DFT results

Compound & Functional & Remark & log10 of the effective Sieverts' constant in mol m⁻³ Pa^−0.5 \\
\hline
H in Rh containing 8 ppm Ir at 135 °C and +1.2 GPa & PBE with harmonic solubility and trapping & positive pressure is hydrostatic tension & -2.82 \\
H in the W matrix with 10 ppm Ti solute at a temperature of 295 °C & PBE with harmonic solubility and trapping & - & -9.14 \\
D in W with 20 ppm Ru at 300 °C & PBE with harmonic solubility and trapping & - & -9.04 \\
H in Rh with 100 ppm Pd at 135 °C and +1.5 GPa & PBE with harmonic solubility and trapping & positive pressure is hydrostatic tension & -2.76 \\